Compound	Symmetry	Theory	Result
ZnRuGa intermetallic	Pmmm, #47	PBEsol	bulk modulus 137 GPa
half-Heusler HfIrSb	-	vdW-DF2	formation energy -0.79 eV/atom